Computed values

Calculations on NbAgAu₃ intermetallic (Cm, monoclinic) with PET-OMat-S (machine-learned potential) yield a B0 of 136 GPa.